Calculated properties

| Compound | Symmetry | System | Functional | Remark | Energy of substitution [eV] |
|---|---|---|---|---|---|
| GeSe2 | I-42d | W_Ge, substitution level 1/10 | MACE-MPA-0 (machine-learned potential) | - | 0.57 |
| InAlSb2 | R3m | Si substituting for Al (site 2 of 2), 1 in 8 | HSE | - | 1.77 |
| Mo5Si3 | C2/c | Au_Mo (6-fold site), substitution level 1/20 | r2SCAN+SOC | doubtful: it includes the strain energy of another functional's geometry | 2.31 |
| La5Ru2 | P-1 | Ir_Ru, substitution level 1/8 | BEEF-vdW | doubtful: it includes the strain energy of another functional's geometry | -1.05 |
| MgLa4Zn | P4/mmm | Ca substituting for Mg, 1 in 4 | GGA-PBEsol | - | 0.55 |
| Cu2CdGeS2Te2 | Fmm2 | As_S, substitution level 1/8 | SevenNet-0 (machine-learned potential) | - | 0.74 |
| Cu3In2GaSe6 | C2 | Mn_Cu (site 2 of 4), substitution level 1/6 | r²SCAN | - | 0.06 |
| TaW6Al | P4/mmm | Si substituting for Al, 1 in 4 | MACE-MPA-0 (machine-learned potential) | - | 0.15 |